EuIr4In2Ge4 (space group I-42m)
functional: r2SCAN
energy of formation: -0.56 eV per atom